Simulation summary

Task: estimate the HSE06 on r2SCAN geometries result for a Zn atom (bonded to 3 O; to 4 O without the defect; 2.47 Å from the defect) at an O vacancy (charge +2; the missing O was bonded to 1 In and 3 Zn; nearest metals Zn at 2.0 Å, Zn at 2.2 Å, Zn at 2.5 Å, In at 2.6 Å and Zn at 3.4 Å) in amorphous In-Zn oxide (In:Zn = 1:1) (remark: such values missed their lab check; a learned potential made the glass).
Answer: electric quadrupole interaction constant C_Q(⁶⁷Zn) 49.7 MHz

Q: What does HSE06 on r2SCAN geometries give for a Zn atom (bonded to 5 O; 3.86 Å from the defect) at an O vacancy (charge +2; the missing O was bonded to 4 Zn; nearest metals Zn at 2.2 Å, Zn at 2.3 Å, Zn at 2.5 Å, Zn at 2.6 Å and Zn at 2.7 Å) in amorphous multicomponent oxide with In, Ga and Zn cations in a mole ratio of 1:3:6 (remark: such values missed their lab check; a learned potential made the glass)?
A: The electric quadrupole interaction constant C_Q(⁶⁷Zn) is -21.0 MHz.

Q: What does LAK on r2SCAN geometries give for a Zn atom (bonded to 4 O at 1.89 to 2.09 Å) in amorphous multicomponent oxide with In, Ga and Zn cations in a mole ratio of 3:1:2 (non-defective cell, melt-quench realization 1) (remark: such values missed their lab check; a learned potential made the glass)?
A: The electric quadrupole interaction constant C_Q(⁶⁷Zn) is 29.8 MHz.

Q: What does HSE06 on r2SCAN geometries give for a Zn atom (bonded to 4 O at 1.95 to 1.99 Å) in amorphous multicomponent oxide with In, Ga and Zn cations in a mole ratio of 1:1:2 (non-defective cell, melt-quench realization 2) (remark: such values missed their lab check; a learned potential made the glass)?
A: The electric quadrupole interaction constant C_Q(⁶⁷Zn) is -14.0 MHz.

Task: estimate the r2SCAN result for a Zn atom (bonded to 4 O; 3.46 Å from the defect) at an O vacancy holding two H (charge +2; as one H on metal and a hydroxyl; the missing O was bonded to 3 In; nearest metals In at 2.0 Å, In at 2.1 Å, In at 2.3 Å, Zn at 3.1 Å and In at 3.2 Å) in amorphous InGaZnO₄ (remark: such values missed their lab check; a learned potential made the glass).
Answer: electric quadrupole interaction constant C_Q(⁶⁷Zn) 23.9 MHz and asymmetry parameter of the nuclear quadrupole interaction 0.67

Q: What does r2SCAN give for a Zn atom (bonded to 4 O; to 5 O without the defect; 2.10 Å from the defect) at an O vacancy (charge 0; the missing O was bonded to 2 In and 2 Zn; nearest metals In at 2.0 Å, Zn at 2.0 Å, Zn at 2.1 Å, In at 2.4 Å and Zn at 3.4 Å) in amorphous indium-zinc oxide (1:2 In:Zn) (remark: such values missed their lab check; a learned potential made the glass; it may ionize in a larger cell)?
A: The electric quadrupole interaction constant C_Q(⁶⁷Zn) is 28.7 MHz and the asymmetry parameter of the nuclear quadrupole interaction is 0.27.

Q: What does r2SCAN give for a Zn atom (bonded to 5 O; 2.81 Å from the defect) (the higher in coupling of 2 such) at interstitial H (charge +1; as a hydroxyl; nearest metals Zn at 2.4 Å, In at 2.8 Å, Zn at 2.8 Å, Zn at 2.8 Å and In at 2.9 Å) in amorphous indium-zinc oxide (1:5 In:Zn) (remark: such values missed their lab check; a learned potential made the glass; includes a lasting rearrangement of the glass)?
A: The electric quadrupole interaction constant C_Q(⁶⁷Zn) is 11.1 MHz and the asymmetry parameter of the nuclear quadrupole interaction is 0.87.

Task: estimate the r2SCAN result for a Zn atom (with a share of the trapped electrons; neighbours O at 2.00, 2.03 and 2.10 Å; nearest metal Zn at 2.52 Å; 2.41 Å from the defect) at interstitial H (charge -1; as a hydroxyl; nearest metals Zn at 2.2 Å, Zn at 2.4 Å, Zn at 2.4 Å, Zn at 2.4 Å and Zn at 2.4 Å) in amorphous In-Zn oxide (In:Zn = 1:3) (remark: such values missed their lab check; a learned potential made the glass; it may ionize in a larger cell; metals trap two of the electrons, and in HSE06 such forms are almost never as stable as charge +1).
Answer: electric quadrupole interaction constant C_Q(⁶⁷Zn) -13.9 MHz and asymmetry parameter of the nuclear quadrupole interaction 0.89

Task: estimate the HSE06 on r2SCAN geometries result for a Zn atom (bonded to 4 O; 3.47 Å from the defect) at an O vacancy holding two H (charge 0; as two H on metals; the missing O was bonded to 2 In and 2 Zn; nearest metals In at 2.2 Å, In at 2.2 Å, Zn at 2.6 Å, Zn at 3.1 Å and In at 3.7 Å) in amorphous multicomponent oxide with In, Ga and Zn cations in a mole ratio of 2:1:2 (remark: such values missed their lab check; a learned potential made the glass).
Answer: electric quadrupole interaction constant C_Q(⁶⁷Zn) -24.4 MHz

Task: estimate the LAK on r2SCAN geometries result for a Zn atom (bonded to 4 O at 2.03 to 2.11 Å) in amorphous In-Ga-Zn oxide (In:Ga:Zn = 3:2:1) (defect-free, quenched sample 2) (remark: such values missed their lab check; a learned potential made the glass).
Answer: electric quadrupole interaction constant C_Q(⁶⁷Zn) 15.6 MHz

Q: What does HSE06 on r2SCAN geometries give for a Zn atom (bonded to 3 O; to 4 O without the defect; 1.88 Å from the defect) at an O vacancy (charge 0; the missing O was bonded to 1 In and 3 Zn; nearest metals In at 1.5 Å, Zn at 1.8 Å, Zn at 1.9 Å, Zn at 2.6 Å and Zn at 3.0 Å) in amorphous multicomponent oxide with In, Ga and Zn cations in a mole ratio of 5:1:6 (remark: such values missed their lab check; a learned potential made the glass; the sign means little, as η is near 1)?
A: The electric quadrupole interaction constant C_Q(⁶⁷Zn) is -23.0 MHz.

Q: What does HSE06 on r2SCAN geometries give for a Zn atom (bonded to 4 O; 3.86 Å from the defect) at an O vacancy (charge +2; the missing O was bonded to 1 Ga and 2 Zn; nearest metals Ga at 1.8 Å, Zn at 2.1 Å, Zn at 2.2 Å, Ga at 3.2 Å and Zn at 3.5 Å) in amorphous gallium-zinc oxide (1:1 Ga:Zn) (remark: such values missed their lab check; a learned potential made the glass)?
A: The electric quadrupole interaction constant C_Q(⁶⁷Zn) is 28.5 MHz.

Q: What does LAK on r2SCAN geometries give for a Zn atom (bonded to 4 O; to 5 O without the defect; 2.70 Å from the defect) at an O vacancy holding one H (charge -1; as H on metal; the missing O was bonded to 4 Zn; nearest metals Zn at 1.7 Å, Zn at 2.1 Å, Zn at 2.2 Å, Zn at 2.7 Å and Ga at 3.1 Å) in amorphous Ga-Zn oxide (Ga:Zn = 1:5) (remark: such values missed their lab check; a learned potential made the glass; it may ionize in a larger cell; metals trap two of the electrons, and in HSE06 such forms are almost never as stable as charge +1)?
A: The electric quadrupole interaction constant C_Q(⁶⁷Zn) is 23.2 MHz.

Task: estimate the r2SCAN result for a Zn atom (bonded to 5 O at 1.99 to 2.23 Å) in amorphous multicomponent oxide with In, Ga and Zn cations in a mole ratio of 1:2:1 (non-defective cell, melt-quench realization 3) (remark: such values missed their lab check; a learned potential made the glass).
Answer: electric quadrupole interaction constant C_Q(⁶⁷Zn) 19.8 MHz and asymmetry parameter of the nuclear quadrupole interaction 0.58

Q: What does LAK on r2SCAN geometries give for a Zn atom (bonded to 4 O; 2.31 Å from the defect) at interstitial H (charge +1; as a hydroxyl; nearest metals Zn at 2.2 Å, Zn at 2.3 Å, In at 2.7 Å, In at 2.7 Å and In at 2.8 Å) in amorphous multicomponent oxide with In, Ga and Zn cations in a mole ratio of 4:1:1 (remark: such values missed their lab check; a learned potential made the glass; includes a lasting rearrangement of the glass; the sign means little, as η is near 1)?
A: The electric quadrupole interaction constant C_Q(⁶⁷Zn) is -17.2 MHz.

Task: estimate the HSE06 on r2SCAN geometries result for a Zn atom (bonded to 4 O; 3.83 Å from the defect) at an O vacancy holding one H (charge -1; as H on metal; the missing O was bonded to 1 Ga and 2 Zn; nearest metals In at 1.6 Å, In at 1.8 Å, Zn at 1.9 Å, Zn at 3.5 Å and In at 3.6 Å) in amorphous multicomponent oxide with In, Ga and Zn cations in a mole ratio of 5:1:3 (remark: such values missed their lab check; a learned potential made the glass; it may ionize in a larger cell; metals trap two of the electrons, and in HSE06 such forms are almost never as stable as charge +1; the sign means little, as η is near 1).
Answer: electric quadrupole interaction constant C_Q(⁶⁷Zn) 18.2 MHz

Task: estimate the LAK on r2SCAN geometries result for a Zn atom (neighbours O at 1.93, 2.12 and 2.18 Å; H at 1.56 Å; nearest metal Ga at 3.01 Å; 1.56 Å from the defect) at interstitial H (charge -1; as H on metal; nearest metals Zn at 1.6 Å, Ga at 2.6 Å, Ga at 2.7 Å, Ga at 3.1 Å and Ga at 3.1 Å) in amorphous multicomponent oxide with In, Ga and Zn cations in a mole ratio of 2:3:1 (remark: such values missed their lab check; a learned potential made the glass; usually not the lowest form at this charge).
Answer: electric quadrupole interaction constant C_Q(⁶⁷Zn) -41.7 MHz and asymmetry parameter of the nuclear quadrupole interaction 0.43

Task: estimate the LAK on r2SCAN geometries result for a Zn atom (bonded to 4 O at 1.94 to 2.03 Å) in amorphous multicomponent oxide with In, Ga and Zn cations in a mole ratio of 1:1:4 (non-defective cell, melt-quench realization 3) (remark: such values missed their lab check; a learned potential made the glass).
Answer: electric quadrupole interaction constant C_Q(⁶⁷Zn) -15.5 MHz

Q: What does HSE06 on r2SCAN geometries give for a Zn atom (bonded to 4 O; 2.35 Å from the defect) at interstitial H (charge +1; as a hydroxyl; nearest metals Zn at 2.2 Å, Zn at 2.4 Å, Ga at 2.4 Å, Zn at 2.5 Å and Zn at 2.5 Å) in amorphous multicomponent oxide with In, Ga and Zn cations in a mole ratio of 1:3:2 (remark: such values missed their lab check; a learned potential made the glass)?
A: The electric quadrupole interaction constant C_Q(⁶⁷Zn) is -7.0 MHz.

Q: What does LAK on r2SCAN geometries give for a Zn atom (bonded to 5 O; 3.99 Å from the defect) at interstitial H (charge -1; as a hydroxyl; nearest metals Ga at 2.4 Å, Zn at 2.6 Å, Zn at 2.8 Å, In at 2.9 Å and Ga at 3.0 Å) in amorphous multicomponent oxide with In, Ga and Zn cations in a mole ratio of 4:2:3 (remark: such values missed their lab check; a learned potential made the glass; metals trap two of the electrons, and in HSE06 such forms are almost never as stable as charge +1)?
A: The electric quadrupole interaction constant C_Q(⁶⁷Zn) is 19.1 MHz.

Task: estimate the LAK on r2SCAN geometries result for a Zn atom (bonded to 5 O at 1.94 to 2.21 Å) in amorphous In-Ga-Zn oxide (In:Ga:Zn = 3:1:1) (defect-free, quenched sample 2) (remark: such values missed their lab check; a learned potential made the glass).
Answer: electric quadrupole interaction constant C_Q(⁶⁷Zn) -14.1 MHz

Task: estimate the LAK on r2SCAN geometries result for a Zn atom (neighbours O at 1.97, 2.01, 2.03 and 2.49 Å; H at 1.66 Å; nearest metal Zn at 3.04 Å; 1.66 Å from the defect) at an O vacancy holding two H (charge 0; as two H on metals; the missing O was bonded to 1 In, 1 Ga and 2 Zn; nearest metals In at 1.9 Å, Ga at 2.0 Å, Zn at 2.1 Å, Zn at 2.2 Å and Zn at 3.6 Å) in amorphous multicomponent oxide with In, Ga and Zn cations in a mole ratio of 2:1:1 (remark: such values missed their lab check; a learned potential made the glass; the sign means little, as η is near 1).
Answer: electric quadrupole interaction constant C_Q(⁶⁷Zn) -18.3 MHz and asymmetry parameter of the nuclear quadrupole interaction 0.93

Q: What does r2SCAN give for a Zn atom (bonded to 4 O at 1.88 to 1.99 Å) in amorphous gallium-zinc oxide (2:1 Ga:Zn) (non-defective cell, melt-quench realization 1) (remark: such values missed their lab check; a learned potential made the glass)?
A: The electric quadrupole interaction constant C_Q(⁶⁷Zn) is 14.2 MHz and the asymmetry parameter of the nuclear quadrupole interaction is 0.83.

Task: estimate the HSE06 on r2SCAN geometries result for a Zn atom (bonded to 5 O; 3.62 Å from the defect) at interstitial H (charge +1; as a hydroxyl; nearest metals Ga at 2.5 Å, Zn at 2.6 Å, In at 2.8 Å, In at 2.8 Å and In at 3.0 Å) in amorphous In-Ga-Zn oxide (In:Ga:Zn = 2:2:1) (remark: such values missed their lab check; a learned potential made the glass).
Answer: electric quadrupole interaction constant C_Q(⁶⁷Zn) 18.1 MHz